crystal, space group, case, functional, density of states within about 0.4 eV of the Fermi level [states/eV per atom]
hexagonal Zn6Cu6Mg, P6/mmm, "neutral Mg antisite on the Zn site (15-fold site), 39-atom simulation cell", r²SCAN+D3(BJ), 0.264
rhombohedral Ni3Mg2Si, R-3m, "neutral Mg monovacancy, 24-atom simulation cell", DFT-HSE06, 0.328